First-principles data

DFT (r2SCAN) run on WNi3In2 (P4/mmm) finished: lattice constant a = 2.887 Å, lattice constant c = 10.32 Å, density = 11.37 g/cm³, mean distance to the nearest neighbour = 2.652 Å
DFT (r2SCAN) run on Au4PtBa (Cmmm) finished: lattice constant a = 5.813 Å, lattice constant b = 9.859 Å, lattice constant c = 4.506 Å, density = 14.41 g/cm³, mean distance to the nearest neighbour = 2.864 Å, shortest distance from Au to its first shell of neighbours = 2.742 Å